Calculated properties

At the r²SCAN-D4//ωB97X-D3(BJ) level, the gas-phase ion-pair formation e⁻ + CuH(vtms) → CuH⁻ + SiMe3(vinyl)⁺ + e⁻ (vtms: vinyltrimethylsilane) (remark: not checked against measurements) shows a thermodynamic threshold (T = 0 K) of 9.73 eV.

At the B2GP-PLYP-D3(BJ)//ωB97X-D3(BJ) level, the gas-phase dissociative electron attachment e⁻ + SiCpMe3 → SiCpMe2 + CH3⁻ (remark: not checked against measurements) shows a thermodynamic threshold (T = 0 K) of 3.89 eV.

At the r²SCAN-D4//ωB97X-D3(BJ) level, the gas-phase electron–BCl2 collision process yielding the BCl⁺ fragment ion, a neutral Cl atom and 2 free electrons (remark: not checked against measurements) shows a thermodynamic threshold (T = 0 K) of 13.45 eV.

According to PBE0-D3(BJ)//ωB97X-D3(BJ), the gas-phase dissociative electron attachment e⁻ + In(EtCp)Me → InMe⁻ + EtCp (remark: not checked against measurements) has a thermodynamic threshold (T = 0 K) of 0.92 eV.

According to PBE0-D3(BJ)//ωB97X-D3(BJ), the gas-phase dissociative electron attachment e⁻ + Sn(SH)4 → Sn(SH)3 + SH⁻ (remark: not checked against measurements) has a thermodynamic threshold (T = 0 K) of 0.63 eV.

At the PBE0-D3(BJ)//ωB97X-D3(BJ) level, dissociative electron ionisation of an isolated FCN molecule giving neutral CN, F⁺ and 2 outgoing electrons (parent molecule: cyanogen fluoride) shows a thermodynamic threshold (T = 0 K) of 22.84 eV.

At the B2GP-PLYP-D3(BJ)//ωB97X-D3(BJ) level, ion-pair production in the gas phase (e + CF3OO → O⁺ + CF3O⁻ + e) (parent molecule: trifluoromethylperoxyl radical) (remark: not checked against measurements) shows a thermodynamic threshold (T = 0 K) of 11.58 eV.

At the r²SCAN-D4//ωB97X-D3(BJ) level, the gas-phase ion-pair formation e⁻ + GaMe2(NHtBu) → GaMe2⁻ + NHtBu⁺ (rearranged) + e⁻ (remark: not checked against measurements) shows a thermodynamic threshold (T = 0 K) of 7.62 eV.

According to PBE0-D3(BJ)//ωB97X-D3(BJ), the gas-phase ion-pair formation e⁻ + BCl2(dmp) → BCl(dmp)⁺ + Cl⁻ + e⁻ (dmp: 3-dimethylaminopropyl) (remark: not checked against measurements) has a thermodynamic threshold (T = 0 K) of 6.10 eV.

At the B2GP-PLYP-D3(BJ)//ωB97X-D3(BJ) level, the gas-phase dissociative electron attachment e⁻ + Ti(SH)3 → Ti(SH)2 + SH⁻ (remark: not checked against measurements) shows a thermodynamic threshold (T = 0 K) of 1.26 eV.

According to r²SCAN-D4//ωB97X-D3(BJ), the gas-phase dissociative ionization e⁻ + NbO(NH2)3 → NbO(NH2)2 + NH2⁺ + 2 e⁻ (remark: not checked against measurements; a structure keeps a stray imaginary mode) has a thermodynamic threshold (T = 0 K) of 14.98 eV.

At the ωB97M-V//ωB97X-D3(BJ) level, the gas-phase dipolar dissociation e⁻ + Sn(SiH3) → Sn⁺ + SiH3⁻ + e⁻ (remark: not checked against measurements) shows a thermodynamic threshold (T = 0 K) of 7.77 eV.

According to r²SCAN-D4//ωB97X-D3(BJ), the gas-phase dissociative electron attachment e⁻ + Hdmap → CH2NMe2⁻ + CH3CHOH (parent molecule: 1-dimethylamino-2-propanol) (remark: not checked against measurements) has a thermodynamic threshold (T = 0 K) of 3.40 eV.

According to r²SCAN-D4//ωB97X-D3(BJ), the gas-phase dissociative ionization e⁻ + MoMe(CO)2 → MoMe(CO)⁺ + CO + 2 e⁻ (remark: not checked against measurements) has a thermodynamic threshold (T = 0 K) of 9.02 eV.

At the B2GP-PLYP-D3(BJ)//ωB97X-D3(BJ) level, the gas-phase dissociative ionization e⁻ + CoCl2Br → CoCl2 + Br⁺ + 2 e⁻ (remark: not checked against measurements) shows a thermodynamic threshold (T = 0 K) of 12.83 eV.

According to PBE0-D3(BJ)//ωB97X-D3(BJ), the gas-phase dissociative electron attachment e⁻ + Cu(NH2)(acac) → Cu(acac)⁻ + NH2 (acac: acetylacetonato) (remark: not checked against measurements; the double hybrid and the other functionals disagree) has a thermodynamic threshold (T = 0 K) of 2.07 eV.

According to r²SCAN-D4//ωB97X-D3(BJ), the gas-phase dissociative electron attachment e⁻ + Ru(CNMe) → Ru⁻ + CNMe (CNMe: methyl isocyanide) (remark: not checked against measurements; an atom's spin-orbit lowering may be too small) has a thermodynamic threshold (T = 0 K) of 1.35 eV.

At the B2GP-PLYP-D3(BJ)//ωB97X-D3(BJ) level, the gas-phase dissociative ionization e⁻ + SnH2(CO) → SnH2 + CO⁺ + 2 e⁻ (remark: not checked against measurements) shows a thermodynamic threshold (T = 0 K) of 14.47 eV.

At the B2GP-PLYP-D3(BJ)//ωB97X-D3(BJ) level, the gas-phase ion-pair formation e⁻ + Ir(acac)(C4H6) → Ir(acac)⁻ + 1,3-C4H6⁺ + e⁻ (acac: acetylacetonato, ligand: butadiene) (remark: not checked against measurements; a ground state's spin is unsure) shows a thermodynamic threshold (T = 0 K) of 12.59 eV.

At the ωB97M-V//ωB97X-D3(BJ) level, the gas-phase dissociative ionization e⁻ + ZrCl(OMe) → ZrCl⁺ + OCH3 + 2 e⁻ (remark: not checked against measurements; a ground state's spin is unsure) shows a thermodynamic threshold (T = 0 K) of 11.70 eV.

According to r²SCAN-D4//ωB97X-D3(BJ), the gas-phase ion-pair formation e⁻ + MgHEt → MgEt⁺ + H⁻ + e⁻ (remark: not checked against measurements) has a thermodynamic threshold (T = 0 K) of 8.64 eV.

At the B2GP-PLYP-D3(BJ)//ωB97X-D3(BJ) level, the gas-phase dissociative electron attachment e⁻ + Hf(CH2SiMe3)Cl3 → Hf(CH2SiMe3)Cl2 + Cl⁻ (remark: not checked against measurements) shows a thermodynamic threshold (T = 0 K) of 1.94 eV.

According to r²SCAN-D4//ωB97X-D3(BJ), the gas-phase ion-pair formation e⁻ + Si(NMe2)(OH) → Si(OH)⁺ + NMe2⁻ + e⁻ (remark: not checked against measurements) has a thermodynamic threshold (T = 0 K) of 10.19 eV.

At the ωB97M-V//ωB97X-D3(BJ) level, the reaction RuOI2(g) + e⁻ → RuI2⁻(g) + O(g) (remark: not checked against measurements; unsure, as CCSD(T) disagrees; a ground state's spin is unsure) shows a thermodynamic threshold (T = 0 K) of 1.03 eV.

According to PBE0-D3(BJ)//ωB97X-D3(BJ), the gas-phase dissociative electron attachment e⁻ + C3F8 → i-C3F7 + F⁻ (parent molecule: octafluoropropane) (remark: not checked against measurements) has a thermodynamic threshold (T = 0 K) of 1.58 eV.

At the B2GP-PLYP-D3(BJ)//ωB97X-D3(BJ) level, the gas-phase ion-pair formation e⁻ + CoCp → Co⁺ + Cp⁻ + e⁻ (remark: not checked against measurements) shows a thermodynamic threshold (T = 0 K) of 8.57 eV.

According to B2GP-PLYP-D3(BJ)//ωB97X-D3(BJ), the gas-phase dissociative electron attachment e⁻ + ZnH(NMe2) → ZnH + NMe2⁻ (remark: not checked against measurements) has a thermodynamic threshold (T = 0 K) of 2.54 eV.

At the r²SCAN-D4//ωB97X-D3(BJ) level, the gas-phase ion-pair formation e⁻ + Mo(NtBu)Me2 → Mo(NtBu)Me⁺ + CH3⁻ + e⁻ (remark: not checked against measurements) shows a thermodynamic threshold (T = 0 K) of 8.91 eV.

At the ωB97M-V//ωB97X-D3(BJ) level, the gas-phase dissociative ionization e⁻ + Nb(OH)4 → Nb(OH)3⁺ + OH + 2 e⁻ (remark: not checked against measurements) shows a thermodynamic threshold (T = 0 K) of 10.77 eV.

According to PBE0-D3(BJ)//ωB97X-D3(BJ), electron-impact ion-pair formation from gas-phase RuF2(CO)4 giving RuF(CO)4⁺ and F⁻ (remark: not checked against measurements) has a thermodynamic threshold (T = 0 K) of 8.16 eV.

At the B2GP-PLYP-D3(BJ)//ωB97X-D3(BJ) level, dissociative electron ionisation of an isolated WH2Cl3 molecule giving neutral WH2Cl2, Cl⁺ and 2 outgoing electrons (remark: not checked against measurements; a structure keeps a stray imaginary mode) shows a thermodynamic threshold (T = 0 K) of 16.53 eV.

At the B2GP-PLYP-D3(BJ)//ωB97X-D3(BJ) level, the gas-phase dissociative electron attachment e⁻ + nPrNH2 → CH3CH2CHNH2 + H⁻ (parent molecule: propylamine) (remark: not checked against measurements) shows a thermodynamic threshold (T = 0 K) of 3.27 eV.